Simulation summary

- isolated slab with 6 metal-atom layers built from bulk antipolar Pbca ZrO$_2$ in the (001) orientation, orientation indexed to a 10.1 × 5.3 × 5.1 Å cell, clean slab, 1 substitutional Si at Zr sites in each 53 Å² lateral cell, dopants one cation layer below the surface: r2SCAN+rVV10 (remark: not checked against measurements) mean effective coordination number (ECoN) of Si 4.7, mean Si bond distance 1.727 Å, average Bader charge of Si 3.22 e, average change in the vectors between bonded atoms far from any dopant 0.01 Å